Computed values

Within r2SCAN, an O atom (bonded to 1 Ga and 2 Zn; to 1 In, 1 Ga and 2 Zn without the defect; 2.90 Å from the defect) at an O vacancy (charge +2; the missing O was bonded to 1 Ga and 2 Zn; nearest metals Zn at 2.2 Å, Ga at 2.5 Å, Zn at 2.8 Å, Ga at 3.1 Å and Ga at 3.5 Å) in InGaZnO4 in the amorphous phase (remark: such values missed their lab check; a learned potential made the glass) is found to have a ¹⁷O NMR quadrupolar coupling parameter C_Q of 4.18 MHz and an asymmetry ηQ of the quadrupole coupling tensor of 0.76.
Within DD-PBE0 on HSE06 geometries, an arsenic–fluorine defect pair (As_Si–F_O) in alpha-quartz SiO2 (#154) (charge +1, spin 1/2, about C1 symmetry, nucleus: As with 3 O at 1.69 to 1.72 Å, part of the defect and with the most spin) (remark: this charge is never the stable one; the isotropic part lacks core polarization) is found to have an isotropic part of the ⁷⁵As hyperfine interaction of 3553 MHz and a ⁷⁵As anisotropic HFCC (A∥ − A_iso)/2 of 153 MHz.